DFT results

At the DFT (PBEsol) level, K2AsHF6 (space group P1) shows a calculated largest E_g near the Fermi energy of 4.927 eV and a calculated occupied-unoccupied gap of 4.927 eV. At the HSE03 level, GaHg2CuSe4 (space group I-42m) shows a calculated largest E_g near the Fermi energy of 0.308 eV and a calculated occupied-unoccupied gap of 0.308 eV.